compound & case & functional & remark & result \\
\hline
amorphous In-Ga-O with In:Ga = 1:1 & O atom (bonded to 2 In and 1 Ga; 2.37 Å from the defect) at interstitial H (charge -1; as a hydroxyl; nearest metals In at 2.4 Å, Ga at 2.5 Å, In at 2.5 Å, In at 2.7 Å and Ga at 3.0 Å) & DFT-r2SCAN & such values missed their lab check; a learned potential made the glass; metals trap two of the electrons, and in HSE06 such forms are almost never as stable as charge +1; includes a lasting rearrangement of the glass & nuclear quadrupole coupling constant C_Q of ¹⁷O 5.59 MHz; η (EFG) 0.03 \\
polar orthorhombic (Pca21) HfO2 with Ca on 6.25% of the cation sites and Mo on 6.25% of the cation sites & stress-free, one quasi-random Hf28Ca2Mo2O64 cell, uniform polarization reversal through the tetragonal structure & HSE06 on r2SCAN+rVV10 geometries & not checked against measurements & polarisation switching barrier 27.0 meV per formula unit \\